Calculated properties

| Compound | Symmetry | Case | Functional | Remark | Bulk modulus B [GPa] |
|---|---|---|---|---|---|
| Pd6RhCr | P4/mmm, tetragonal | - | PBEsol | doubtful | 205 |
| AgRu3Ti8 | P4/mmm, tetragonal | - | PBEsol | - | 159 |
| CTi2 | P-3m1, trigonal | with the lattice vectors of CV2 | PBEsol | - | 282 |
| Sc3Ge4 | Cmcm, orthorhombic | - | MACE-MPA-0 (machine-learned potential) | - | 81 |
| In3Fe2 | P-3m1, trigonal | - | r2SCAN | - | 76 |
| CsRb2ReO4 | I-42m | - | MACE-MPA-0 (machine-learned potential) | - | 32 |
| AlAg2AuSc4 | R-3m, rhombohedral | with the lattice vectors of Sc4AuAg2In | PBEsol | - | 83 |
| CsScSe2 | R-3m, rhombohedral | - | r2SCAN | - | 42 |
| NiPt2CoW2 | P4mm, tetragonal | with the lattice vectors of Fe2CoPt2Ni | PBEsol | - | 423 |
| Rh3CaSi2 | P6/mmm, hexagonal | - | HSE06 | - | 167 |
| Ag4Ni3Co | R3m, rhombohedral | - | EAM (force field) | - | 128 |
| SrIn | P63/mmc | - | HSE06 | - | 21 |
| MgNiC2O6 | R-3 | - | PBEsol | - | 128 |
| Pt3FeY2Si4 | P-4m2, tetragonal | - | PBEsol | - | 171 |
| Zn3Ag7 | C2/m, monoclinic | - | PET-OMat-S (machine-learned potential) | - | 85 |
| In4SnC2Se | P-6m2 | - | PET-OMat-S (machine-learned potential) | - | 70 |